optB88-vdW run on L12 AuCu3 (Pm-3m) finished: density of states N(E) averaged over approximately E_F ± 0.4 eV = 0.284 states/eV per atom
r2SCAN run on La2Rh4Ga3Al (P-4m2) finished: density of states N(E) averaged over approximately E_F ± 0.4 eV = 0.519 states/eV per atom